As_S (site 1 of 5) in Pt2Sn3S10 (C2/m) (1 in 30) was studied in rVV10 (remark: doubtful), where its net spin moment of the cell equals 0.444 μB and its largest spin moment on one atom equals 0.087 μB.
Within r2SCAN meta-GGA, a (100) film of Mg3Hf2TiN6 (about 13 Å thick (on the ordered crystal's own axes)) is found to have an electron affinity of 2.76 eV.
Within DFT (PBEsol), Cu_Mg (12-fold site) in In2ZnMg6 (P-62m) (1 in 18) is found to have a density of states within about 0.4 eV of the Fermi level of 0.392 states/eV per atom.
the ordered In0.5Al0.5S (100) surface (C2) (20.0 Å film) was studied in HSE06 hybrid DFT, where its calculated band gap equals 1.63 eV.
Within GLLB-SC, Bi2STeI2 (Pm) is found to have a hole mass (harmonic mean over directions) of 1.648 m_e.
Neutral V_Se in La2AsSe (Pmmn) (32-atom cell, from the pure elements) was studied in HSE06 hybrid DFT (remark: doubtful: it includes the strain energy of another functional's geometry), where its formation energy equals 4.87 eV.
Li_Ag in Cu6Ag (I4/mmm) (1 in 5) was studied in r2SCAN+SOC (remark: doubtful: it includes the strain energy of another functional's geometry), where its substitution energy equals -0.82 eV.
A neutral Se vacancy in Ni2Se3 (R-3c) (30-atom cell) was studied in TASK, where its density of states within about 0.4 eV of the Fermi level equals 0.588 states/eV per atom.
ZnSrF5 (C2/c) was studied in r2SCAN meta-GGA (remark: doubtful: the average over energy may be far from the value at the Fermi level itself, and can even change the other way), where its density of states within about 0.4 eV of the Fermi level equals 0.570 states/eV per atom.
Within PET-OMat-S (machine-learned potential), BiMgS2Br (C2/m) is found to have a formation energy of -0.96 eV per atom.
the NiY2As2 (11-20) surface (P63/mmc) (4.0 Å film) was studied in r2SCAN meta-GGA, where its electron affinity equals 3.53 eV.
Within OFR2, NiLa3 (Pnma) is found to have a density of states within about 0.4 eV of the Fermi level of 1.248 states/eV per atom.
Within PET-OMat-S (machine-learned potential), a neutral Zr-on-Au antisite in Zr4AuGa (P4/mcc) (24-atom cell, from the pure elements) is found to have a formation energy of 1.20 eV.
Pd2Ca4N (I4/mmm) was studied in EV93, where its density of states within about 0.4 eV of the Fermi level equals 0.434 states/eV per atom.
The (001) surface of Ca2ZnO3 (Immm) (14.5 Å film) was studied in DFT (PBEsol), where its ionization potential equals 2.96 eV.
Ge7S3SeTe3 (P1) was studied in HSE06 hybrid DFT, where its calculated widest gap near the Fermi level equals 0.251 eV and its calculated gap between filled and empty levels equals 0.251 eV.